Crystal & Symmetry & Functional & V/N [Å³/atom] \\
\hline
NbMo & Cmmm & RPBE & 17.1 \\